Calculated properties

crystal; space group; case; functional; remark; result; experiment
Hf2ZrNbO8; P-4m2, No. 115; uniaxial strain ∥ [110]: -1.5%; DFT (r2SCAN); -; "a 3.550 Å; cell parameter along the c axis 10.33 Å; crystal density 8.533 g/cm3; mean NN distance 2.047 Å; shortest bond length from Zr to its first coordination sphere 2.061 Å; longest center-to-vertex distance in the Zr coordination polyhedron 2.061 Å"; -
rutile titanium(IV) oxide; P4_2/mnm, No. 136; (001)-plane biaxial strain: +1%; GW (G0W0@PBEsol); -; calculated minimum direct band gap 3.273 eV; unstrained TiO2 (rutile, P42/mnm): smallest direct gap = 3.2 eV
CoNiSi4; C2/m; -; GFN1-xTB (tight binding); -; cell volume per atom 14.2 A^3/atom; -
TiSnSi2O8; Immm; -; revTPSS; doubtful: it includes the strain energy of another functional's geometry; E_form -2.46 eV atom⁻¹; -